At the PBEsol level, AuCu3-type YIn<sub>3</sub> [Pm-3m] ((001)-plane biaxial strain: -4.5%) shows a resistivity times mean free path, ρλ (along c) of 13.33 10⁻¹⁶ Ω m², an energy relative to the unstrained cell of 41.60 meV/atom and a mean in-plane stress, positive in tension of -6.233 GPa.

According to PBEsol, Pt<sub>2</sub>Ga<sub>3</sub> [P-3m1] has a resistivity times mean free path, ρλ (along c) of 24.85 10⁻¹⁶ Ω m².